When 6H-SiC (P6$_{3}$mc, No. 186) (P63mc symmetry prior to optimization) is calculated with MEAM (force field), the energy relative to the P3m1 structure is -0.70 meV/atom.